| Crystal | System | Functional | Remark | Initial-state Be 1s binding-energy shift from the perfect crystal (one atom 2.9 Å from the defect's centre) [eV] | Initial-state Be 1s binding-energy shift from the perfect crystal (one atom 3.3 Å from the defect's centre) [eV] | Initial-state Be 1s binding-energy shift from the perfect crystal (one atom 3.5 Å from the defect's centre) [eV] |
|---|---|---|---|---|---|---|
| bromellite (BeO) | F_O–F_O, in the q = -2 charge state | r²SCAN | such values missed their lab check, which had only other elements; functionals differ on Be's initial-state shifts | -0.77 | -0.69 | -2.03 |